We ran HISS + transition-state theory with r2SCAN prefactors on interstitial H in amorphous InGaZnO4 (cooled at 270 K/ps) (168-atom sample no. 1) (remark: a learned potential made the glass; the activation energy is too high, to judge by measurements) and found that its defect diffusivity at 100 °C in charge state +1, as log10(D in cm²/s) is -20.7, its defect diffusivity at 200 °C in charge state +1, as log10(D in cm²/s) is -16.5, its defect diffusivity at 300 °C in charge state +1, as log10(D in cm²/s) is -13.8 and its defect diffusivity at 400 °C in charge state +1, as log10(D in cm²/s) is -11.9.